- Cr2SiO4 (chromium(II) orthosilicate) (Fddd): HSE06 hybrid DFT heat of formation -2.35 eV/atom
- SrIr4B4 (100) (P42/n): GGA-PBEsol specific surface energy 1.63 J/m^2
- HfWN2 (P4/mmm): r2SCAN meta-GGA volume 10.9 Å3/atom
- MgGa2SnN4 (Pc): G0W0@r²SCAN (with r²SCAN's spin-orbit coupling added) calculated lowest direct energy gap at the G0W0 level including spin–orbit interaction 2.82 eV, calculated energy difference between the lowest direct and fundamental quasiparticle gaps (G₀W₀ including spin–orbit coupling) 0.00 eV